Simulation summary

According to transition-state theory on HSE06-D3(BJ)//r2SCAN+rVV10 with a ωB97M-V cluster correction, the etch step (*Si)3Si• + SF6(g) → (*Si)3SiF + SF5(g) (the dangling bond taking F from SF6) on Si(111):F with one F per top Si (1.15 nm² cell) (remark: r2SCAN+rVV10 missed its lab check on barriers; semilocal DFT tends to lower or remove radicals' barriers) has a log10 of the rate of passing over the activation barrier in s⁻¹ per available site, gas reactant at 1 Torr, 25 °C of -6.7, a log10 of the rate of passing over the activation barrier in s⁻¹ per available site, gas reactant at 1 Torr, 250 °C of -2.3, a log10 of the rate of passing over the activation barrier in s⁻¹ per available site, gas reactant at 1 Torr, 600 °C of 0.3, a log10 of the unimolecular rate constant in s⁻¹ at 25 °C, adsorbed state to transition state of 1.4 and a log10 of the unimolecular rate constant in s⁻¹ at 250 °C, adsorbed state to transition state of 6.5.
According to transition-state theory on HSE06-D3(BJ)//r2SCAN+rVV10, the etch step (*O)SiF3 + CF4(g) → *OCF3 + SiF4(g) (CF4 breaking the last Si-O back bond; once the site has reacted with 1 HF) on amorphous SiO₂ surface with 4.1 fluorine atoms per square nanometer (at the Si that starts bonded to F at 1.56, F at 1.57, F at 1.57 and O at 1.61 Å, whose 1.61 Å bond breaks, 1.45 nm² cell) (remark: r2SCAN+rVV10 missed its lab check on barriers; one patch of a glass that a learned potential made; one site of one small amorphous model; the surface is metastable, as it has a lower form) has a log₁₀[r(1 Torr, 25 °C)/s⁻¹] for reaction from the gas phase (r per free site) of -53.8, a log₁₀[r(1 Torr, 250 °C)/s⁻¹] for reaction from the gas phase (r per free site) of -30.1, a log₁₀[r(1 Torr, 600 °C)/s⁻¹] for reaction from the gas phase (r per free site) of -17.3 and a common logarithm of the rate coefficient in s⁻¹ for crossing the barrier from the adsorbed state at 25 °C of -44.5.